First-principles data

hydroxyl-covered m-ZrO2(-111) bearing 4.5 bridging OH/nm², ordered monolayer of the aminosilane C12H29NSi (O-H* + R-SiMe2(NMe2) → O-SiMe2R* + HNMe2, R = octyl), 2.25 molecules per nm², 1 per cell by optB88-vdW on rev-vdW-DF2 geometries (remark: not checked against measurements; includes a rearrangement of the surface) -> reaction energy per molecule (from the uncoated surface and the gas, negative if favourable) -1.81 eV
a Si dangling bond (backed by two Si and one O) near the interface of HfO2 on Si(001), 0.4 Å into the Si from interface 1, the upper (001) face of Si against HfO2, total charge 0, reaction: Si-H → bare Si + H in a nearby bond by DFT (r2SCAN) (remark: one path at one site in one model; the same calculation in HSE06 missed its lab check) -> forward barrier 2.73 eV
an adlayer of iPr-amd on Al-terminated Ni2Al3(10-11), 1.93 nm² cell, iPr-amd: N,N'-diisopropylacetamidinate by rev-vdW-DF2 -> work function (0.5 per nm²) 3.29 eV, mean Bader charge per adsorbate (0.5 per nm²) -1.05 e, work function (1.0 per nm²) 2.87 eV, mean Bader charge per adsorbate (1.0 per nm²) -1.07 e, work function (1.6 per nm²) 2.60 eV, mean Bader charge per adsorbate (1.6 per nm²) -1.09 e
interstitial H in a non-crystalline In-Sn-Zn mixed oxide (In:Sn:Zn = 1:1:1 by moles of metal), mean over samples, Fermi level at the conduction band minimum, against ½H2 by hybrid DFT (HSE06) (remark: a learned potential made the glass; not checked against measurements) -> formation energy at the most stable site (charge +1) -1.50 eV, formation energy at the most stable site (charge -1, counting only the hydride at -1) 1.01 eV
a-InGaZnO (In:Ga:Zn = 1:3:2), In atom (bonded to 5 O; 3.95 Å from the defect) at an O vacancy (charge 0; the missing O was bonded to 2 Ga and 1 Zn; nearest metals Ga at 1.5 Å, Ga at 1.5 Å, Zn at 2.0 Å, Ga at 2.9 Å and Zn at 3.5 Å) by DFT (r2SCAN) (remark: such values missed their lab check, which had only other elements; a learned potential made the glass) -> quadrupole coupling C_Q of ¹¹⁵In 271 MHz, field-gradient asymmetry η 0.45
silicon-doped 2H-WS2 (P63/mmc) at a doping level of 7.7×10²⁰ atoms/cm³ (2.08% S-site substitution), bulk layered crystal, periodic array of neutral dopants, at the undoped r2SCAN+rVV10 lattice, no spin-orbit coupling by r²SCAN on r²SCAN+rVV10 geometries (remark: not checked against measurements; the valence band edge is ill-defined) -> shift on doping of the lowest level into which the valence band edge splits -0.272 eV, spectral weight of the lowest level into which the valence band edge splits 44 %, shift on doping of the second-lowest level into which the valence band edge splits 0.340 eV, spectral weight of the second-lowest level into which the valence band edge splits 54 %
Cl-Si(100)(2×1) with one Si-Cl bond on each dimer atom, one impact of a neutral 5 eV F atom, incident along the normal, on a line that passes 1.91 Å from Si 1.2 Å below the top and 0.14 Å from Si 2.5 Å below the top, slab at 0 K, at the moment of the greatest force on the projectile by r²SCAN molecular dynamics (remark: the total energy wasn't well conserved; one trajectory, not a mean) -> kinetic energy of the projectile 0.78 eV
initially bare C-type (bixbyite) Y2O3(111) after HCl adsorption to a surface coverage of 9.3 per square nanometer, 1.94 nm² cell by HSE06//r²SCAN+rVV10 (remark: a rebuilt layer, which a real surface needn't reach) -> shift of the vacuum level from the unmodified surface (against the potential deep in the slab) 1.55 eV